{"compound": "an O vacancy in amorphous Ga-Zn oxide (Ga:Zn = 2:1)", "system": "168-atom sample no. 7", "method": "HISS", "remark": "a learned potential made the glass; not checked against measurements; corrected for the glass's own relaxation", "transition level below conduction band (+2/0, between each charge's most stable site) [eV]": 0.25}
{"compound": "gas-phase reaction GaH2(SH) → GaH2 + SH", "method": "PBE0-D3(BJ)", "remark": "not checked against measurements", "bond dissociation enthalpy at 298 K [kJ/mol]": 365.3, "reaction entropy at 298 K and 1 bar [J/(mol K)]": 143}
{"compound": "free-standing (010) slab of monoclinic (P21/c) ZrO2 with 2 cation layers", "system": "zero adsorbate coverage", "method": "r2SCAN+rVV10", "remark": "this method missed its lab check; it may have no barrier to the lower form; only metastable", "change from the bulk in the spacing between cation layers 1 and 2 (counted from the face with the higher vacuum level) [%]": -0.9}
{"compound": "reaction Ru(acac)2(CO)2* → Ru(acac)(CO)2* + acac* on Al-terminated RuAl(100)", "system": "acac: acetylacetonate", "method": "rev-vdW-DF2", "remark": "this method missed its lab check", "activation barrier from the adsorbed reactant [eV]": 0.48, "energy of the transition state relative to the gas-phase reactant [eV]": -3.59}
{"compound": "the gas-phase dissociation Ti(MeCp)Br3 → TiBr3 + MeCp", "method": "r2SCAN-D4//ωB97X-D3(BJ)", "remark": "not checked against measurements", "bond dissociation energy at 0 K [eV]": 3.23}
{"compound": "AlCl3 adsorbed on fluorinated bixbyite In2O3(111), with 10.1 F per nm²", "system": "coverage 0.56 per nm², intact", "method": "HSE06-D3//r2SCAN+rVV10", "remark": "not checked against measurements; one of several forms of this termination; a bond of the surface opens", "adsorption energy (against half a free Al2Cl6 molecule) [eV]": -2.17}
{"compound": "Cu(111) (clean surface)", "system": "surface Cu atom (bonded to 9 Cu, and to Cl of the adsorbate; 0.1 Å above the adsorbate-free surface's top heavy atom; one of 4 alike) beside reacted Si2Cl6 (split into Cl5Si2 (on Cu) and Cl (on Cu)), 1.14 nm⁻² coverage", "method": "r2SCAN+rVV10", "remark": "other products may be lower", "shortest bond length Cu-Cu [Å]": 2.51, "longest bond length Cu-Cu [Å]": 2.54, "bond length Cu-Cl (to the adsorbate) [Å]": 2.66}
{"compound": "wurtzite AlN with Zn on 25% of the cation sites and Zr on 25% of the cation sites", "system": "stress-free, one quasi-random Al24Zn12Zr12N48 cell", "method": "r2SCAN+rVV10", "mean Born effective charge of N (perpendicular to c) [e]": -2.81, "mean Born effective charge of N (along c) [e]": -3.01}
{"compound": "the gas-phase dissociative ionization e⁻ + ZnCl2(PH3) → ZnCl2 + PH3⁺ + 2 e⁻", "method": "B2GP-PLYP-D3(BJ)//ωB97X-D3(BJ)", "remark": "not checked against measurements", "thermochemical threshold energy at 0 K [eV]": 10.13}
{"compound": "methyl-functionalized amorphous SiO2 (model of SiOCH) with 2.8 Si-CH3/nm² and 1.4 OH/nm²", "system": "reaction O-H* + Ru(acac)3 → O-Ru(acac)2* + Hacac (Ru(acac)3 = tris(acetylacetonato)ruthenium) at a full inhibitor layer of acetic acid (bound by AcOH + OH* → C2H3O2* + H2O; 0.7 per nm²), cell footprint 1.45 nm², gas pressure set to 10 Pa", "method": "transition-state theory on optB88-vdW//r2SCAN+rVV10", "remark": "not checked against measurements; one patch of a glass that a learned potential made; the slab may have a lower form; with estimated vibrations", "log10 of the reverse rate constant in s⁻¹ (250 °C)": 2.1, "Arrhenius activation energy of desorption of the gaseous product (250 °C) [eV]": 1.39, "log10 of the rate constant of desorption of the gaseous product in s⁻¹ (250 °C)": 4.4, "log10 of the reaction probability per collision (250 °C)": -18.9}
{"compound": "W–O bond cleavage in WO2(OH)-OWO2OH (a cluster model of WO3) by OH⁻ in aqueous solution", "system": "6 additional explicit water molecules, 1 M etchant, hydrolysis", "method": "PBE0-D3(BJ)/SMD//B3LYP-D4", "remark": "this method missed its lab check; includes the metal's uptake of water; the metal may hold too few waters; forms with a further bridge, which can be much lower, were left out", "Gibbs energy of the reactant complex relative to the separated reactants (25 °C) [kJ/mol]": -107.4, "Gibbs energy of the transition state relative to the separated reactants (W-O breaks, 25 °C) [kJ/mol]": -93.9, "Gibbs energy of the product complex relative to the separated reactants (25 °C) [kJ/mol]": -107.8}
{"compound": "CHCHCH* → C2H2* + CH* on Si-terminated IrSi(011) (lattice parameters b < a < c)", "method": "harmonic transition-state theory on optB88-vdW//rev-vdW-DF2", "remark": "the same calculation in rev-vdW-DF2 missed its lab check on barriers", "log10 of the forward rate constant in s⁻¹ (200 °C)": -6.9, "log10 of the forward rate constant in s⁻¹ (300 °C)": -3.5, "log10 of the forward rate constant in s⁻¹ (400 °C)": -1.0, "log10 of the backward rate constant in s⁻¹ (300 °C, per site at unit coverages)": 7.2}
{"compound": "amorphous phase of In-Ga-Zn-O with 1:3:6 cation stoichiometry", "system": "O atom (bonded to 1 Ga and 3 Zn; 2.58 Å from the defect) at an O vacancy holding two H (charge +2; as one H on metal and a hydroxyl; the missing O was bonded to 1 Ga and 3 Zn; nearest metals Ga at 1.8 Å, Zn at 2.1 Å, Zn at 2.3 Å, Zn at 2.8 Å and Zn at 3.3 Å)", "method": "LAK on r2SCAN geometries", "remark": "such values missed their lab check; a learned potential made the glass; the structure isn't a minimum in HSE06", "quadrupole coupling C_Q of ¹⁷O [MHz]": 3.68}
{"compound": "amorphous In-Ga-Zn oxide (In:Ga:Zn = 1:2:1)", "system": "O atom (bonded to 1 Ga and 2 Zn at 1.82 to 1.90 Å), defect-free, quenched sample 1", "method": "r2SCAN with semicore states", "remark": "such values missed their lab check; a learned potential made the glass", "quadrupole coupling C_Q of ¹⁷O [MHz]": 5.05}
{"compound": "gaseous SnHF2", "system": "name: difluorohydridotin", "method": "r2SCAN-D4//ωB97X-D3(BJ)", "remark": "not checked against measurements", "vertical ionization energy [eV]": 10.00, "adiabatic ionization energy [eV]": 9.03, "vertical electron affinity [eV]": 2.31, "adiabatic electron affinity [eV]": 2.88, "anion vertical detachment energy [eV]": 3.16}
{"compound": "Ta(NMe2)5 adsorbed on bare α-Al2O3(0001)", "system": "not dissociated, surface concentration 0.73E14 cm-2", "method": "rev-vdW-DF2//r2SCAN+rVV10", "remark": "not checked against measurements; partly dissociated, with a bond stretched by over 18%; at best metastable, as a reacted form is lower in r2SCAN+rVV10", "adsorption energy (negative if bound) [eV]": -2.30}
{"compound": "TiN", "space_group": "Fm-3m", "system": "Co migration by the vacancy mechanism, on N's site, paired with a vacancy of N", "method": "PBEsol on r2SCAN geometries", "remark": "not checked against measurements; activation energies built on it missed their lab check", "migration barrier (in all three dimensions) [eV]": 2.55, "top of the highest hop in which the guest moves (above the lowest guest-vacancy pair) [eV]": 1.01}
{"compound": "baddeleyite-type HfO2", "system": "interstitial B, charge +2, spin 1/2, about C1 symmetry, nucleus: B with 3 O at 1.44 to 1.48 Å and 3 Hf at 2.60 to 2.71 Å, part of the defect and with the most spin", "method": "r2SCAN on HSE06 geometries", "remark": "this charge is never the stable one", "net spin on the atom (in its Voronoi cell) [electrons]": 0.499}
{"compound": "amorphous In-Ga-Zn oxide (In:Ga:Zn = 5:1:3)", "system": "In atom (bonded to 6 O at 2.11 to 2.33 Å), defect-free, quenched sample 4", "method": "HSE06 on r2SCAN geometries", "remark": "such values missed their lab check, which had only other elements; a learned potential made the glass", "quadrupole coupling C_Q of ¹¹⁵In [MHz]": 231}
{"compound": "gas-phase dissociative ionization e⁻ + GaCpMe → GaMe + Cp⁺ + 2 e⁻", "method": "r2SCAN-D4//ωB97X-D3(BJ)", "remark": "not checked against measurements", "thermochemical threshold energy at 0 K [eV]": 9.56}
{"compound": "amorphous oxide of In and Zn in the atomic ratio 5:1", "system": "13 O atoms (those within 4 Å of the defect) at an O vacancy holding one H (charge +1; as H on metal; the missing O was bonded to 4 In; nearest metals In at 2.0 Å, In at 2.2 Å, In at 2.8 Å, In at 3.0 Å and In at 3.6 Å)", "method": "r²SCAN", "remark": "not checked against measurements; a learned potential made the glass; without the cell's charged background, about 0.2 eV higher per unit of positive charge", "mean initial-state O 1s binding-energy shift (relative to the same atoms without the defect) [eV]": 0.03}
{"compound": "aqueous conversion of [Pb(NH3)4(H2O)]²⁺ (square pyramidal, singlet) to [Pb(NH3)4]²⁺ (seesaw, singlet)", "system": "water in the balanced reaction taken as liquid", "method": "ωB97M-V/SMD//B3LYP-D4 with 12 explicit outer waters and a learned potential's vibrations", "remark": "not checked against measurements; unsure by about 10 kJ/mol", "standard Gibbs energy change at 25 °C [kJ/mol]": 30.0}
{"compound": "p(2×2) buckled-dimer reconstruction of clean Si(100)", "system": "etch step CH2F2(g) → CH2F (on 1 Si) + F (on 1 Si) (CH2F2 breaking its C-F bond), A_cell = 1.18 nm²", "method": "transition-state theory on HSE06-D3(BJ)//r2SCAN+rVV10", "remark": "not checked against measurements", "log10 of the rate of crossing the barrier in s⁻¹ (from the gas at 1 Torr, per free site, 25 °C)": -0.6, "log10 of the rate of crossing the barrier in s⁻¹ (from the gas at 1 Torr, per free site, 250 °C)": 0.5, "log10 of the rate of crossing the barrier in s⁻¹ (from the gas at 1 Torr, per free site, 600 °C)": 1.4, "log10 of the rate constant of crossing the barrier in s⁻¹ (from the adsorbed state, 25 °C)": 6.9, "log10 of the rate constant of crossing the barrier in s⁻¹ (from the adsorbed state, 250 °C)": 9.2}
{"compound": "hydroxylated wurtzite ZnO(0001), with 5.6 bridging OH per nm²", "system": "surface Zn atom (bonded to 3 O, and to Cl of the adsorbate; 1.4 Å below the adsorbate-free surface's top heavy atom; one of 3 alike) beside reacted BCl3 (split into BCl (on O) and 2 × Cl (on Zn)), coverage 0.92 per nm²", "method": "HSE06 ΔSCF on r2SCAN+rVV10 geometries", "remark": "its lab check passed, but had no case like this; the slab has an unscreened polarization field; the slab's own field lowers the top's lines by roughly 0.2 eV against the substrate's; its calibration, in a metal, may not carry over; other products may be lower", "core-level Zn 2p3/2 binding energy (from the vacuum level of the adsorbate-free surface, calibrated to one measured line) [eV]": 1024.54}
{"compound": "aqueous cleavage of the In-O bond of In(OH)2(H2O)-OZn(OH)(H2O)2 (a cluster model of an oxide of In, Ga, Zn or Sn, such as IGZO or ITO) by HF with H3O⁺", "system": "3 additional H2O treated explicitly, pre-associated etchant at 1 mol dm⁻³, initial addition of the new group to the metal as an alternative to the lowest route found", "method": "r2SCAN-D4/SMD//B3LYP-D4", "remark": "this method missed its lab check; the metal has fewer neighbors than in many solids, so may react far more easily than its film; the metal may hold too few waters; ωB97M-V's barriers on metals are below measured ones; forms with a further bridge, which can be much lower, were left out", "Gibbs energy barrier at 25 °C (largest rise from the reactants or any minimum reached first) [kJ/mol]": 44.6}
{"compound": "2H-MoS2", "space_group": "P63/mmc, no. 194", "system": "O replacing S neighboring W replacing Mo, 2H phase, experimental lattice parameters, 0 charge state, Cs symmetry", "method": "GGA-PBEsol", "bond length O-W (at the defect) [Å]": 2.039}
{"compound": "dimerized Ge(100) (2×1) with one Ge-H bond on every dimer atom vs. a-SiO2 with [OH] = 4.1 nm⁻²", "system": "initial uptake of methylsilane with no inhibitor, partial pressure of the precursor: 10 Pa", "method": "transition-state theory on rev-vdW-DF2//r2SCAN+rVV10 (no better than guessing on published processes)", "remark": "this method missed its lab check on sticking probabilities; first steps on ideal surfaces, not a film's selectivity; one patch of a glass that a learned potential made; the slab has a lower form; this approach missed its lab check on selectivity", "log10 of the uptake rate on H-terminated Ge over that on SiO2 (400 °C)": -1.8, "log10 of the uptake rate on H-terminated Ge over that on SiO2 (500 °C)": -1.4, "log10 of the uptake rate on H-terminated Ge over that on SiO2 (600 °C)": -1.1}
{"compound": "gaseous SiF(OMe)2", "system": "name: fluorodimethoxosilicon", "method": "ωB97M-V//ωB97X-D3(BJ)", "Si 3p share of the extra electron's orbital in the relaxed anion [%]": 37, "Si 3s share of the extra electron's orbital in the relaxed anion [%]": 34, "O 2p share of the extra electron's orbital in the relaxed anion [%]": 13, "F 2p share of the extra electron's orbital in the relaxed anion [%]": 6, "C 2p share of the extra electron's orbital in the relaxed anion [%]": 4, "root-mean-square radius of the extra electron's orbital in the relaxed anion [Å]": 1.7}
{"compound": "cubic zinc-blende GaN with 25% of the cations substituted by La", "system": "stress-free, Ga36La12N48 SQS supercell, one configuration", "method": "GGA-PBEsol", "remark": "not checked against measurements", "lattice constant a [Å]": 4.743}
{"compound": "Ru", "space_group": "P63/mmc, no. 194", "system": "substitutional Ti-Ti pair on Ru sites, separated by 3.76 Å, their lattice sites by 3.79 Å, 4 host atoms adjacent to both, 96-site supercell", "method": "RPBE on rescaled r2SCAN geometries", "remark": "the same calculation in r2SCAN missed its lab check on indium's pairs in Cu and Ag", "binding energy (positive if they attract) [eV]": -0.045}
{"compound": "interstitial C near the interface of SiO2 on the polar faces of 4H-SiC", "system": "2.4 Å into the 4H-SiC from interface 2, the C face, (000-1), of 4H-SiC against SiO2, bonded to 2 C at charge +2, bonded to 2 C + 2 Si at charge -2", "method": "TASK", "remark": "one site in one model; shallow levels aren't counted", "stable charge with the Fermi level at the VBM of 4H-SiC [e]": 2, "stable charge with the Fermi level at the CBM of 4H-SiC [e]": -1}
{"compound": "antipolar Pbca phase of ZrO2 with Gd substituted on 6.25% of the cation sites and 1.56% of the O sites vacant for charge compensation", "system": "epitaxially strained to the (001) plane of the polar phase at +1% biaxial strain, in its own lowest-energy orientation, single Zr30Gd2O63 SQS", "method": "GGA-PBEsol", "remark": "not checked against measurements", "shortest edge of the pseudocubic cell [Å]": 5.010, "middle edge of the pseudocubic cell [Å]": 5.128, "longest edge of the pseudocubic cell [Å]": 5.315}